DFT results

DFT-r2SCAN gives Sc3TaO7 (C2221, #20) a V/N of 11.7 Å³/atom. DFT-r2SCAN gives Te20O41 (P1) a self-trapping energy of the hole polaron of 1.27 eV and a position of the hole polaron level relative to the valence band edge of 2.60 eV.